LDA predicts that WHfS2Te2 (space group P3m1, #156) has an enthalpy of formation of -0.8 eV/atom.
vdW-DF2 predicts that WSnSrO6 (space group P312, #149) has an enthalpy of formation of -2.5 eV/atom.
r²SCAN+D3(BJ)-ATM gives Ta2Ba3O8 (space group R-3m, #166) an enthalpy of formation of -3.3 eV/atom.
PBEsol predicts that Ti3TaCN3 (space group P4mm, #99) has an enthalpy of formation of -1.5 eV/atom.
mBEEF gives BaSr3Mg2As3P (space group Cm) an enthalpy of formation of -1.2 eV/atom.
PET-MAD-S 1.6 (machine-learned potential) gives LiCa2AgCl6 (space group R3) an enthalpy of formation of -2.2 eV/atom.
PET-OMat-S (machine-learned potential) gives CaAg4Sb2 (space group R-3m, #166) an enthalpy of formation of -0.3 eV/atom.
TM gives MgMn2O3 (space group Immm) (remark: not the ground state; doubtful: it includes the strain energy of another functional's geometry) an enthalpy of formation of -1.9 eV/atom.
rVV10 gives SbGaTe3 (space group P21/m) an enthalpy of formation of -0.1 eV/atom.
SevenNet-0 (machine-learned potential) gives C15 Co2Ti an enthalpy of formation of -0.4 eV/atom.
r²SCAN+D3(BJ)-ATM predicts that Na3InI5Cl (space group P1) has an enthalpy of formation of -1.4 eV/atom.
HSE06 gives Rh3La2Ge (space group R-3m, #166) an enthalpy of formation of -1.0 eV/atom.